When V_Lu^0 in monoclinic KLuW2O8 (48 atoms/cell) is calculated with r2SCAN, the net spin moment of the cell is 3 μB and the largest spin moment on one atom is 0.666 μB. We ran PBEsol on TaNbCo4 in Cmc21 and found that its density is 11.54 g/cm³, its mean distance to the nearest neighbour is 2.472 Å, its mean distance from Ta to its 16 nearest neighbours is 2.784 Å and its mean distance from Nb to its 16 nearest neighbours is 2.785 Å. We ran r2SCAN on Al_Ni (site 1 of 2) in TiNi2 in P63/mmc, No. 194 (substituted fraction x = 1/24) and found that its lattice constant a is 4.717 Å, its lattice constant c is 7.672 Å, its mean distance from the doped site to its 6 nearest neighbours is 2.361 Å and its change in volume per atom is 0.789 %. We ran vdW-DF3-opt1 on Si_Pt in damiaoite (PtIn2) (6.25% Si-doped) (remark: doubtful) and found that its density of states within about 0.4 eV of the Fermi level is 0.363 states/eV per atom. We ran MACE-MPA-0 (machine-learned potential) on Be_Co in hcp Co (substituted fraction x = 1/36) and found that its substitution energy is -0.09 eV. When S_P (next to 4 Nb, 4 P and 1 Ta) in TaNbSi2P2 in P4mm, No. 99 (substituted fraction x = 1/16) is calculated with r2SCAN+SOC, the substitution energy is -0.19 eV. We ran WC on a (100)-oriented surface of Y8FeGa2 in C2/m, No. 12 (thickness t = 8.5 Å) and found that its calculated band gap is 0.00 eV. When Cr_W in WRh3 in P63/mmc, No. 194 (substituted fraction x = 1/6) is calculated with PBEsol, the density of states within about 0.4 eV of the Fermi level is 0.783 states/eV per atom, the spin polarisation near the Fermi level is 13.11 %, the net spin moment of the cell is 1.158 μB and the largest spin moment on one atom is 1.578 μB. We ran r2SCAN+rVV10 on a two-dimensional structure of TaTe2 in R3m, No. 160 (3-layer) and found that its density of states within about 0.2 eV of the Fermi level is 0.865 states/eV per atom. When V_Ga^0 (next to 6 Ru and 3 Sc) in ScRuGa in P-62m, No. 189 (27 atoms/cell) is calculated with r2SCAN, the mean outward shift of the defect site's first shell of neighbours is -0.109 Å and the largest shift of a host atom is 0.408 Å. When a neutral Fe vacancy (12-fold site) in Fe7GaN2 in Fm-3m (40-atom cell) is calculated with PBEsol (remark: doubtful), the net spin moment of the cell is 37.69 μB. When PtCd2Ag2 in Cm, No. 8 is calculated with PET-OMat-S (machine-learned potential), the transverse speed of sound in a polycrystal is 1.466 km/s and the elastic Debye temperature is 186.7 K. We ran SevenNet-0 (machine-learned potential) on CrNi5C2N2 in Cm (remark: doubtful: it relaxed to a cell whose proportions differ from the given one's by over 8%) and found that its formation energy is 0.15 eV/atom. When S_Mo^0 (next to 1 S, 1 Se and 4 Te) in Mo2SSeTe2 in Pm, No. 6 (36 atoms/cell) is calculated with DSH (remark: doubtful), the calculated widest gap near the Fermi level is 0.366 eV. When B_C (next to 6 Nb) in Nb3WAl2C2 in P3m1, No. 156 (substituted fraction x = 1/8) is calculated with r2SCAN+SOC, the density of states within about 0.4 eV of the Fermi level is 0.350 states/eV per atom. We ran BEEF-vdW on Ir2NiO6 in P42/mnm, No. 136 (remark: doubtful: it includes the strain energy of another functional's geometry) and found that its formation energy is -0.76 eV/atom.